Simulation summary

HSE12s run on Mg5Ag4Cu (P4/mmm), (110)-oriented surface, film 9.1 angstroms in thickness (remark: doubtful: it includes the strain energy of another functional's geometry) finished: surface energy γ = 0.90 J/m^2
HSE06 run on Ba4Sn2Bi5 (P-1), neutral O interstitial, 33-atom cell, from the pure elements (remark: doubtful: it includes the strain energy of another functional's geometry) finished: formation enthalpy = -2.85 eV
PBEsol+SOC run on UBC (Cmcm) finished: density of states N(E) averaged over approximately E_F ± 0.2 eV = 1.480 states/eV per atom
r²SCAN run on SnSiN2 (Ima2) finished: static relative permittivity = 27.9